monoclinic Ta$_{2}$SnO$_{6}$ (C2/c) by r2SCAN meta-GGA → average Ta-site bond length (6 nearest neighbors) 2.007 Å